InSb (111)A (F-43m)/HfO₂ (111) (Fm-3m) heterojunction / r2SCAN+rVV10 with HSE06 band edges / Ev(film) - Ev(substrate): 4.19 eV / Ec(film) - Ec(substrate): -1.16 eV
YScO₃ (100) (Pnma)/Bi₂S₃ (100) (Pnma) heterojunction / r2SCAN+rVV10 with HSE06 band edges / Ev(film) - Ev(substrate): -1.47 eV / Ec(film) - Ec(substrate): 3.21 eV
Fm-3m Na2S(111) on Fm-3m Be2C(111), fit 2 / r2SCAN+rVV10 with HSE06 band edges / Ev(film) - Ev(substrate): -2.31 eV / Ec(film) - Ec(substrate): -0.632 eV
Fm-3m CaO(100) on P63mc CdS(10-10) / r2SCAN+rVV10 with HSE06 band edges / Ev(film) - Ev(substrate): -1.10 eV / Ec(film) - Ec(substrate): 2.02 eV
R-3m CdCl2(0001) on F-43m CdTe(110) / r2SCAN+rVV10 with HSE06 band edges / Ev(film) - Ev(substrate): -3.39 eV / Ec(film) - Ec(substrate): 0.177 eV
P-43n Ag3PO4(100) on Fm-3m Ar(100) / r2SCAN+rVV10 with HSE06 band edges / Ev(film) - Ev(substrate): 4.61 eV / Ec(film) - Ec(substrate): -4.03 eV
CaSnO₃ (100) (Pnma)/LaAlO₃ (10-14) (R-3c) heterojunction / r2SCAN+rVV10 with HSE06 band edges / Ev(film) - Ev(substrate): -0.693 eV / Ec(film) - Ec(substrate): -1.73 eV
SrTiO₃ (110) (Pm-3m)/Zn₂V₂O₇ (021) (C2/m) heterojunction / r2SCAN+rVV10 with HSE06 band edges / Ev(film) - Ev(substrate): -0.129 eV / Ec(film) - Ec(substrate): -0.245 eV
P63mc GaN(11-20) on P-4m2 Si3Ge(112) [diamond structure (110)] / r2SCAN+rVV10 with HSE06 band edges / Ev(film) - Ev(substrate): -1.88 eV / Ec(film) - Ec(substrate): 0.496 eV
P42/mnm GeO2(100) on Pmn21 Te2SO7(010) / r2SCAN+rVV10 with HSE06 band edges / Ev(film) - Ev(substrate): 0.949 eV / Ec(film) - Ec(substrate): -0.127 eV
BaF₂ (111) (Fm-3m)/As₂S₃ (010) (P2₁/c) heterojunction / r2SCAN+rVV10 with HSE06 band edges / Ev(film) - Ev(substrate): -2.85 eV / Ec(film) - Ec(substrate): 3.28 eV
P-3m1 MgI2(0001) on Immm Rb2PtS2(011) / r2SCAN+rVV10 with HSE06 band edges / Ev(film) - Ev(substrate): -3.16 eV / Ec(film) - Ec(substrate): -1.43 eV
C2/c Y2SiO5(11-1) on R-3c Al2O3(0001) / r2SCAN+rVV10 with HSE06 band edges / Ev(film) - Ev(substrate): 0.0190 eV / Ec(film) - Ec(substrate): -1.62 eV
LaOBr (001) (P4/nmm)/IrP₃ (100) (Im-3) heterojunction / r2SCAN+rVV10 with HSE06 band edges / Ev(film) - Ev(substrate): -2.68 eV / Ec(film) - Ec(substrate): 1.65 eV
KBr (100) (Fm-3m)/LuN (100) (Fm-3m) heterojunction / r2SCAN+rVV10 with HSE06 band edges / Ev(film) - Ev(substrate): -3.53 eV / Ec(film) - Ec(substrate): 0.922 eV
YScO₃ (110) (Pnma)/AlGaN₂ (100) (Pmc2₁) [wurtzite (11-20)] heterojunction / r2SCAN+rVV10 with HSE06 band edges / Ev(film) - Ev(substrate): -1.21 eV / Ec(film) - Ec(substrate): 0.703 eV
ZnTe (110) (F-43m)/CsPbCl₃ (100) (Pm-3m) heterojunction / r2SCAN+rVV10 with HSE06 band edges / Ev(film) - Ev(substrate): 0.522 eV / Ec(film) - Ec(substrate): 1.00 eV
LiBr (100) (Fm-3m)/La₂SiO₅ (10-1) (P2₁/c) heterojunction / r2SCAN+rVV10 with HSE06 band edges / Ev(film) - Ev(substrate): 0.171 eV / Ec(film) - Ec(substrate): 0.0626 eV
ScPO₄ (100) (I4₁/amd)/PbS (110) (Fm-3m) heterojunction / r2SCAN+rVV10 with HSE06 band edges / Ev(film) - Ev(substrate): -3.76 eV / Ec(film) - Ec(substrate): 2.51 eV
OsSi (100) (P2₁3)/SnO₂ (100) (P4₂/mnm) heterojunction / r2SCAN+rVV10 with HSE06 band edges / Ev(film) - Ev(substrate): 3.03 eV / Ec(film) - Ec(substrate): 0.974 eV
GaAs (100) (F-43m)/FeP₂ (101) (Pnnm) heterojunction / r2SCAN+rVV10 with HSE06 band edges / Ev(film) - Ev(substrate): 0.406 eV / Ec(film) - Ec(substrate): 0.0980 eV
La₂Si₂O₇ (011) (P2₁/c)/AlP (110) (F-43m) heterojunction / r2SCAN+rVV10 with HSE06 band edges / Ev(film) - Ev(substrate): -2.19 eV / Ec(film) - Ec(substrate): 2.49 eV
SrO (100) (Fm-3m)/La₂O₃ (01-11) (P-3m1) heterojunction / r2SCAN+rVV10 with HSE06 band edges / Ev(film) - Ev(substrate): 0.280 eV / Ec(film) - Ec(substrate): -0.219 eV
LaOCl (001) (P4/nmm)/TiO₂ (100) (P4₂/mnm) heterojunction / r2SCAN+rVV10 with HSE06 band edges / Ev(film) - Ev(substrate): 0.225 eV / Ec(film) - Ec(substrate): 2.45 eV